- intermetallic Fe$_{7}$GaAl$_{4}$ (P-3m1, #164): phonons alone in PBEsol, with the spins held in order, at 300 K phonon-limited mean free path of electrons at 300 K 7.8 nm, phonon-limited resistivity at 300 K 24.69 μΩ cm